DFT results

At the MACE-MPA-0 (machine-learned potential) level, Ti3Ru2Fe in No. 123 shows a modulus of rigidity (Hill average) of 102.1 GPa, an E_Hill of 261.8 GPa, a second-order elastic constant C11 of 394.8 GPa, a second-order elastic constant C12 of 97.06 GPa, a second-order elastic constant C13 of 109.9 GPa and a second-order elastic constant C33 of 380.5 GPa.

At the PET-OMat-S (machine-learned potential) level, GdCoAl4 in No. 63 shows a modulus of rigidity (Hill average) of 56.79 GPa, an E_Hill of 140.1 GPa, a Poisson's ratio (Hill) of 0.233, an aggregate compressional wave velocity VP of 5.633 km/s, a shear sound speed (polycrystalline) of 3.323 km/s and a θD^el of 422.7 K.

At the PET-OMat-S (machine-learned potential) level, LaPtSn2Si in No. 107 shows a modulus of rigidity (Hill average) of 32.11 GPa, an E_Hill of 85.56 GPa, a second-order elastic constant C11 of 125.3 GPa, a second-order elastic constant C12 of 59.46 GPa, a second-order elastic constant C13 of 67.58 GPa and a second-order elastic constant C33 of 126.7 GPa.

At the MACE-MPA-0 (machine-learned potential) level, Sc4TiTe3 in No. 221 shows a modulus of rigidity (Hill average) of 12.28 GPa, an E_Hill of 34.45 GPa, a second-order elastic constant C11 of 131.2 GPa, a second-order elastic constant C12 of 22.63 GPa, a second-order elastic constant C44 of 1.27 GPa and a Poisson's ratio (Hill) of 0.402.